According to harmonic transition-state theory on RPBE//rev-vdW-DF2, the reaction CHCHCCHCHCHCO* → CHCHCCHCHCHC* + O* on Rh(100) has a log10 of the forward rate coefficient in s⁻¹ at 200 °C of -2.6, a log10 of the forward rate coefficient in s⁻¹ at 300 °C of 0.1, a log10 of the forward rate coefficient in s⁻¹ at 400 °C of 2.0 and a log₁₀(k_−1/s⁻¹), reverse step, per site with θ = 1 for each reacting adsorbate, T = 300 °C of 1.9.
At the DFT (r2SCAN) level, F on N's site next to Ge on Ga's site in wurtzite GaN (P63mc) (net spin 0 μB at charge +3 and 1 μB at charge +2) (remark: one charge is never the lowest (negative U); the pair isn't bound at some charges; one vibration describes it poorly; such barriers missed their lab check, and real ones can be far lower) shows a classical barrier for hole capture at charge state +2 (configuration-coordinate diagram) of 0.05 eV.
According to PBEsol on HSE06 geometries, the Zr-Si pair (Zr$_{La}$–Si$_{La}$) in hexagonal La$_2$O$_3$ (#164) (charge +1, spin 1/2, about Cs symmetry, nucleus: La with 7 O at 2.37 to 2.65 Å, 3.6 Å from the atom with the most spin, mean of 2 alike) (remark: hardly checked against measurements for such a metal; this charge is never the stable one; the isotropic part lacks core polarization) has an A$_{iso}$(¹³⁹La) of 8.16 MHz and an anisotropic ¹³⁹La hyperfine coupling constant b (A∥ = a + 2b) of 4.65 MHz.
According to RPBE-D3//r²SCAN+rVV10, GaEt3 adsorbed on bare rutile TiO2(110) (coverage 0.87 per nm², intact) (remark: not checked against measurements; depends on the slab's thickness; at best metastable, as a reacted form is lower in r2SCAN+rVV10) has an adsorbate binding energy E$_b$ (more negative = stronger binding) of -1.17 eV.
At the level of a mean-field microkinetic model on optB88-vdW//rev-vdW-DF2 (worse than guessing on published processes), thermal ALD of TiSi2 on Si/Ti-terminated C54-TiSi2(131) (axes a < b < c) from Ti(CH3CH(CH3)O)4, then SiCl4, then H2 (doses: 10 Pa for 2 s then 100 Pa for 10 s then 100 Pa for 10 s, with 5 s purges) (remark: this model missed its lab check; growth from the precursor alone may be false; the model has no sink for the precursor's carbon, so any that stays limits growth; saturation is unsure, as dense layers rebuild the surface; no growth of TiSi2, with solid SiO2 favoured; that may be false, as this functional puts deposition too far uphill) shows a net number of Si atoms deposited per unit area per cycle at 300 °C of 0.00 atoms/nm², a net number of Ti atoms deposited per unit area per cycle at 300 °C of 0.00 atoms/nm², a net number of Si atoms deposited per unit area per cycle at 400 °C of -0.051 atoms/nm² and a net number of Ti atoms deposited per unit area per cycle at 400 °C of -0.027 atoms/nm².
According to r²SCAN+rVV10, a wurtzite ZnO(0001) thin film sandwiched between CoAl(110) electrodes under short-circuit conditions (8 cation planes thick, CsCl-type CoAl strained to fit the film, single domain, planes counted from the interface that the polarization points away from) (remark: not checked against measurements; an interface reacted) has a layer-resolved density of states at E$_F$ for cation layer 7 of 0.010 per eV per cation and a layer-resolved density of states at E$_F$ for cation layer 8 of 0.047 per eV per cation.
At the DFT (r2SCAN) level, Te on Si's site next to Te on Si's site in diamond cubic Si (Fd-3m) (charge 0) (remark: such values missed their lab check; one k-point can split like atoms by about 0.3 eV; the frozen core may make Si's shifts 10 to 20% too large) shows a mean initial-state Si 2p binding energy shift of 2 atoms at 5.3 Å from the defect centre, relative to the pristine crystal of 0.13 eV.
At the HISS level, an O vacancy near the a-HfO$_2$/monolayer-WS$_2$ interface (6.1 Å into the amorphous HfO2 from interface 2, at a site bonded to 3 Hf) (remark: one site in one model; one charge is only metastable; a nearby site is lower; a lower state of another sort isn't counted; not converged with the cell's size; a lower structure may be missing; the same calculation in HSE06 missed its lab check) shows an E$_t$ − E$_V$ (+2/+1, ML WS$_2$) of 3.37 eV and an E$_t$ − E$_V$ (+2/0, ML WS$_2$) of 3.12 eV.
At the PBEsol on rescaled r²SCAN geometries level, interstitial Br in RhAl (Pm-3m) (under 1 bar each of HBr and H2, if no compound forms) (remark: not checked against measurements; the small cell strains the interstitial, raising its energy) shows a log₁₀ solubility of Br (Br/host atomic ratio) at 100 °C of -130.4, a log₁₀ solubility of Br (Br/host atomic ratio) at 400 °C of -74.4 and a log₁₀ solubility of Br (Br/host atomic ratio) at 800 °C of -48.4.
At the RPBE level, the Σ = 5 (310) symmetric tilt boundary about [001] in fcc copper decorated with substitutional molybdenum (one Mo atom per 0.20 nm² of boundary, pulled along its normal at 0 K with the lateral lattice held, 40-site bicrystal 3.6 Å across at its narrowest with boundaries 12 Å apart, strain counted from the clean bicrystal's length, tension positive) shows a tensile stress at 18% strain of 15.8 GPa and a tensile stress at 21% strain of 16.6 GPa.
According to hybrid DFT (HSE06), the La-F pair (La$_{Zr}$–F$_{O}$) in monoclinic ZrO$_2$ (#14) (in its lowest form at each charge) (remark: not checked against measurements) has a ΔE$_f$ (q = 0) at a hydrostatic volume change ΔV/V$_0$ = -1.5% of 256 meV, a ΔE$_f$ (q = 0) at a hydrostatic volume change ΔV/V$_0$ = +1.5% of -276 meV, an E$_{form}$(ε$_{biax}$ = -2%) − E$_{form}$(ε$_{biax}$ = 0), (001) plane, q = 0 of 411 meV, an E$_{form}$(ε$_{biax}$ = +2%) − E$_{form}$(ε$_{biax}$ = 0), (001) plane, q = 0 of -501 meV, a change in defect formation energy at -1% strain under uniaxial stress along [100], charge state 0 of 85 meV and a change in defect formation energy at +1% strain under uniaxial stress along [100], charge state 0 of -98 meV.
At the r²SCAN-D4/SMD//B3LYP-D4 level, the aqueous cleavage of the Si-N bond of Si(CH3)(OH)2-NHSiH3 (a cluster model of SiCN) by HF with HCl (3 further explicit waters, etchant at 1 mol/L, its parts already together, an alternative to the lowest path found, direct path with no adduct) (remark: this method missed its lab check; ωB97M-V's Si-N barriers are far below those from measured etch rates) shows a Gibbs free energy barrier at 25 °C (largest rise from the reactants or any preceding minimum) of 25.7 kJ mol⁻¹.
At the DFT (r2SCAN) level, the P-B pair (P$_{Si}$–B$_{Ge}$) in zinc-blende Si$_{0.5}$Ge$_{0.5}$ (#216) (an ordered alloy, charge 0, C3v symmetry, local vibrational mode: the 2nd highest of 5) shows a Δω$_{harm}$ (¹¹B→¹⁰B at defect B) of 19.7 cm-1.
According to r²SCAN-D4//ωB97X-D3(BJ), the gas-phase ligand exchange Pt(CH3)3Cp + AlCl3 → Pt(CH3)2CpCl + Al(CH3)Cl2 (remark: not checked against measurements) has a 298 K reaction enthalpy of 67.3 kJ mol⁻¹.
According to PBEsol on HSE06 geometries, the Cl-C pair (Cl$_{C}$–C$_{Si}$) in 4H-SiC (4H polytype, charge +2, spin 1/2, on the hexagonal site of Si and the quasi-cubic site of C, about Cs symmetry, nucleus: C with 1 C at 1.57 Å and 3 Si at 1.91 to 1.95 Å, 1.57 Å from the atom with the most spin, mean of 2 alike) has an A$_{iso}$(¹³C) of -9.24 MHz, a b(¹³C) (where A∥ = a + 2b) of 2.08 MHz and an atomic spin population (Voronoi partitioning) of 0.027 electrons.
At the r²SCAN+rVV10 level, the band of the O-H stretch of OH bonded to Si and Zr (one mode per cell) at the reacting site before the step Zr-O-H* + Hf(NMe2)4 → Zr-O-Hf(NMe2)3* + HNMe2 (earlier: ZrCl4 binds at O-H and loses Cl as HCl, then H2O replaces the grafted group's Cl with OH, releasing HCl (three times)) on α-cristobalite SiO$_2$(101) surface with 4.9 single silanol groups per nm² (1.6 nm² cell) (remark: such values missed their lab check in r2SCAN+rVV10) shows a harmonic normal-mode frequency of 3702 cm-1, a Morse-corrected vibrational frequency of 3511 cm-1 and a ν̃_harm with H replaced by ²H of 2694 cm-1.